Simulation summary

HfTiCu3 (P4/nmm), Ta substituting for Hf, 1 in 8 / OFR2 (remark: doubtful: it includes the strain energy of another functional's geometry) / substitution energy 0.80 eV
Ag2CuSbS4 (I-42m), I-for-S substitution, 1 out of 16 / r²SCAN / substitution energy 0.26 eV
stannite Cu2HgSiTe4, Ag-for-Hg substitution, 1 out of 5 / rev-vdW-DF2 (remark: doubtful: it includes the strain energy of another functional's geometry) / substitution energy 0.00 eV
Zr7As4 (P-1), P-for-As substitution (site 4 of 4), 1 out of 16 / GGA-PBEsol / substitution energy -0.48 eV